{"formula": "HfGeO4", "sg": "Cmmm", "case": "neutral O vacancy (next to 1 Ge and 2 Hf), 24-atom cell", "xc": "HSE06@PBE", "calculated largest eigenvalue gap in the neighborhood of the Fermi level [eV]": 2.962, "calculated E_LUMO − E_HOMO [eV]": 2.962}
{"formula": "Al2As2GaP", "sg": "P3m1, No. 156", "case": "Si substituting for As (next to 4 Al), substituted fraction x = 1/8", "xc": "DFT (LDA)", "calculated largest eigenvalue gap in the neighborhood of the Fermi level [eV]": 0.789, "calculated E_LUMO − E_HOMO [eV]": 0.000}
{"formula": "C4Si", "sg": "R-3m, No. 166", "xc": "PBE+D3(BJ)", "calculated largest eigenvalue gap in the neighborhood of the Fermi level [eV]": 1.062, "calculated E_LUMO − E_HOMO [eV]": 1.062}
{"formula": "S2SeTeW2", "sg": "P3m1, No. 156", "case": "neutral vacancy on the Te sublattice, calculated in a cell of 24 atoms", "xc": "HSE06@PBE", "calculated largest eigenvalue gap in the neighborhood of the Fermi level [eV]": 0.783, "calculated E_LUMO − E_HOMO [eV]": 0.783}